First-principles data

formula & space group & system & method & total spin magnetic moment of the cell [μ_B] & largest atomic spin magnetic moment [μ_B] \\
\hline
BaCoS2O8 & C2/m & neutral O vacancy (site 3 of 3), 36-atom cell & PBEsol & 9 & 2.571 \\